Calculated properties

## Al4AgNi7Ti4 (P-43m)
GGA-PBEsol results
E_form: -0.55 eV atom⁻¹

## Ga3Cu3S2O4 (P-1)
SevenNet-0 (machine-learned potential) results
E_form: -0.96 eV atom⁻¹

## Mg9Zr3ZnCu23 (P31m)
GGA-PBEsol results
electronic DOS in a window of about ±0.4 eV centered on the Fermi energy: 0.420 states/eV per atom

## Na2H4NiSe2O10 (P-1), P substituting for O (site 4 of 5), 1 in 20
HSE results
unit-cell edge length a: 5.585 Å
b-axis lattice constant: 6.014 Å
lattice constant c: 7.609 Å
mean nearest-neighbor distance dNN of the dopant site: 2.168 Å
ΔV_atom/V_atom: 5.733 %

## MgAu8Al2 (C2/m), (110) surface, 7.7 Å film
GGA-PBEsol results
mean distance to the closest neighbouring atom: 2.582 Å
slab thickness d between the centres of the outermost atoms: 6.968 Å
shortest interatomic contact: 2.519 Å

## SrZn2 (P63/mmc), Al substituting for Zn (6-fold site), 1 in 24
GGA-PBEsol results
electronic DOS in a window of about ±0.4 eV centered on the Fermi energy: 0.504 states/eV per atom

## Au3Na2KC6 (C2/m)
DFT-LDA results
remark: doubtful: it includes the strain energy of another functional's geometry
mixing energy relative to NaAuC2 and KAuC2 in the P4/mmm structure: 16.49 meV atom⁻¹

## AuNi4La2Sb3 (P-4m2), Cd incorporated on the Au sublattice, 1 of 4 replaced
HSE results
electronic DOS in a window of about ±0.4 eV centered on the Fermi energy: 0.353 states/eV per atom

## Cu4Ni2Sc (I4/mmm), Ta incorporated on the Sc sublattice, 1 of 4 replaced
DFT-LDA results
remark: doubtful: it includes the strain energy of another functional's geometry
ΔE_sub: 1.81 eV

## Zr2PtSi2 (C2/m), Ti substituting for Zr, 1 in 14
SevenNet-0 (machine-learned potential) results
ΔE_sub: 0.46 eV

## MoTiCN (P6_3mc)
PBEsol+DMFT results
largest paramagnetic-state d-shell local moment at long times: 0.213 Bohr magnetons
largest instantaneous d-shell magnetic moment: 1.732 Bohr magnetons

## B2NP (P-4m2), (100) face, slab thickness = 10.1 Å
HISS results
computed Eg^dir: 1.939 eV